First-principles data

| Crystal | Space group | System | Functional | Remark | Result |
|---|---|---|---|---|---|
| Mg-Ti-Sn compound MgTi2Sn | P4/mmm | neutral missing magnesium atom, 32-atom cell | r²SCAN+SOC | - | mean density of states in a window of roughly ±0.4 eV centred on EF 0.933 states/eV per atom |
| Mo-Co compound MoCo3 | I4/mmm | neutral cobalt-on-molybdenum antisite defect, 32-atom cell | SOGGA | - | mean density of states in a window of roughly ±0.4 eV centred on EF 1.218 states/eV per atom; near-EF spin polarization -23.36 %; total spin magnetic moment of the cell 18.41 Bohr magnetons; largest local magnetic moment (spin contribution) 1.531 Bohr magnetons |
| S5Se3Sn3W | Cm | neutral missing sulfur atom (site 3 of 3), 24-atom cell | r2SCAN | - | mean density of states in a window of roughly ±0.4 eV centred on EF 0.065 states/eV per atom |
| TaSn2Pt2Se10 | P-3m1 | neutral F interstitial, 45-atom cell | BEEF-vdW | - | mean density of states in a window of roughly ±0.4 eV centred on EF 0.182 states/eV per atom |
| tungsten titanium molybdenum sulfide (WTiMo2S8) | Pmm2 | antimony-for-molybdenum substitution (site 2 of 2), 1 in 4 | r²SCAN+D3(BJ)-ATM | - | mean density of states in a window of roughly ±0.4 eV centred on EF 0.251 states/eV per atom |
| yttrium rhodium telluride (Y6RhTe2) | P31m | chlorine-for-tellurium substitution, 1 in 6 | r²SCAN+SOC | doubtful: the cells may differ in a second way, such as a distortion that only some of them made, so their differences needn't come from the stated change | mean density of states in a window of roughly ±0.4 eV centred on EF 0.881 states/eV per atom |
| In2Ga5GeP2Sb6 | P1 | close pair | r2SCAN | - | mean density of states in a window of roughly ±0.4 eV centred on EF 0.092 states/eV per atom; binding energy Eb of the defect pair (negative for attraction) -0.200 eV |
| NbV2Ga2 | C2/m | neutral Ga vacancy, 30-atom cell | HSE06 | - | mean density of states in a window of roughly ±0.4 eV centred on EF 0.482 states/eV per atom |